Q: What does DFT-LDA give for the (1 0 0) face of orthorhombic Mg$_{2}$MnSe$_{3}$ (Imm2) (8.4 Å slab) (remark: not the ground state; doubtful: it includes the strain energy of another functional's geometry)?
A: The specific surface energy is 0.60 J/m^2.